formula & symmetry & system & theory & remark & result \\
\hline
otherwise hydrogen-terminated silicon (001)-(2×1) with one carbon atom in the nearest equivalent top site not bonded to the reaction site & - & reaction Cl* + H* → HCl(g) (recombinative desorption) at the two atoms of one dimer (Si-Cl and Si-H), 2.36 nm² surface cell & r²SCAN+rVV10 & the saddle may be that of another motion & Cl-H distance at the transition state (a bond that the reaction forms) 1.32 Å; Si-H distance at the transition state (a bond that the reaction breaks) 2.45 Å; Si-Cl distance at the transition state (a bond that the reaction breaks) 3.29 Å; lower bound on the transition state's imaginary frequency 19 cm-1 \\
layered hexagonal (held flat) AlN with In on 25% of the cation sites & - & stress-free, one quasi-random Al36In12N48 cell & r²SCAN+rVV10 & - & mean Bader charge of Al 2.51 e; mean Bader charge of In 1.64 e; mean Bader charge of N -2.30 e \\
zb-GaN:Si with Si on 18.8% of cation sites and compensating cation vacancies on 6.25% & - & zero stress, one Ga₃₆Si₉N₄₈ special quasirandom structure (SQS) & DFT-PBEsol & not checked against measurements & lattice constant a 4.429 Å \\
the Σ77 (645)[11-2] symmetric tilt grain boundary in CsCl-type IrAl & - & - & DFT-r2SCAN & - & shortest Al-Al distance 2.38 Å; shortest Al-Ir distance 2.43 Å; shortest Ir-Ir distance 2.57 Å \\
the gas-phase reaction HfCp(NMe2)3 + H2O → HfCp(NMe2)2(OH) + HNMe2 & - & - & ωB97M(2)//PBE0-D3(BJ) & not checked against measurements & reaction enthalpy at 298 K -55.0 kJ/mol \\
YAG (Y₃Al₅O₁₂) & Ia3̄d, cubic & substitutional Mo on the Y site & DD-RSH-CAM & - & distance from the Mo atom to its nearest neighbour, O (charge +3) 2.00 Å; displacement of the Mo atom from the lattice site (charge +3) 0.02 Å; distance from the Mo atom to its nearest neighbour, O (charge +2) 2.06 Å; displacement of the Mo atom from the lattice site (charge +2) 0.00 Å; distance from the Mo atom to its nearest neighbour, O (charge +1) 2.14 Å; displacement of the Mo atom from the lattice site (charge +1) 0.00 Å \\
atomic H adsorbed on bare anatase TiO2(101) & - & adsorbate density 0.86 nm^-2 & rev-vdW-DF2//r²SCAN+rVV10 & not checked against measurements; a self-trapped state could be lower; the gap nearly closes, so it's sensitive to the cell and method & adsorption energy (negative if bound) -2.45 eV; adsorption energy (against half a free H2 molecule) -0.02 eV \\
zirconium nitride (ZrN) & Fm3̄m, cubic & interstitial F diffusion & RPBE + harmonic transition-state theory on rescaled r²SCAN geometries and vibrations & not checked against measurements & log10 of the diffusivity in m²/s (100 °C) -27.1; log10 of the diffusivity in m²/s (400 °C) -17.8; log10 of the diffusivity in m²/s (800 °C) -13.4; activation energy of diffusion (Arrhenius slope at 400 °C) 1.55 eV; log10 of the diffusion prefactor D0 in m²/s (400 °C) -6.2 \\